Computed values

dissociation of SiClOCH(CH2N(CH3)2)(CH3)* into dmap* and SiCl* on the Ni-terminated δ-Ni2Si(100) surface (axes b < a < c), dmap: 1-dimethylamino-2-propoxide by harmonic transition-state theory on optB88-vdW//rev-vdW-DF2 (remark: the same calculation in rev-vdW-DF2 missed its lab check on barriers; the barrier may be far too high, as the path may not begin at the reactant's lowest pose) => log10(kf/s⁻¹) at 200 °C -0.3, log10(kf/s⁻¹) at 300 °C 1.9, log10(kf/s⁻¹) at 400 °C 3.5, log10(k_rev/s⁻¹) at 300 °C, per site at unit coverages 6.3
the reaction cyclo[CH2CH2CH2CHCH]* → cyclo[CH2CH2CHCHCH]* + H* on Co/Si-terminated CoSi2(110) by harmonic transition-state theory on optB88-vdW//rev-vdW-DF2 (remark: the same calculation in rev-vdW-DF2 missed its lab check on barriers) => log10(kf/s⁻¹) at 200 °C 3.6, log10(kf/s⁻¹) at 300 °C 5.2, log10(kf/s⁻¹) at 400 °C 6.4, log10(k_rev/s⁻¹) at 300 °C, per site at unit coverages 10.0, log10 of the fraction of gas-phase collisions with the surface that lead to reaction at 300 °C -0.5